DFT results

We ran DFT (PBEsol) on CaGeC2O6 [R-3] and found that its E_form is -1.78 eV/atom.